Computed values

Calculations on the reaction dmpd* → CH3C(CH)CHC(CH2)CH3* + H* on Ru(0001) (dmpd: 2,4-dimethylpentadienyl) with harmonic transition-state theory on optB88-vdW//rev-vdW-DF2 (remark: the same calculation in rev-vdW-DF2 missed its lab check on barriers) yield a log10 kf(200 °C) in s⁻¹ of 10.1, a log10 kf(300 °C) in s⁻¹ of 10.6, a log10 kf(400 °C) in s⁻¹ of 11.0 and a common logarithm of the rate constant of the back reaction in s⁻¹ per site, at 300 °C and unit coverages of 6.6. With harmonic transition-state theory on rev-vdW-DF2, we obtain for the reaction Al(CH3)F* → Al(CH3)* + F* on Mo(111) (remark: this method missed its lab check on barriers) a log10 kf(200 °C) in s⁻¹ of 7.0, a log10 kf(300 °C) in s⁻¹ of 8.0, a log10 kf(400 °C) in s⁻¹ of 8.8 and a common logarithm of the rate constant of the back reaction in s⁻¹ per site, at 300 °C and unit coverages of 10.6.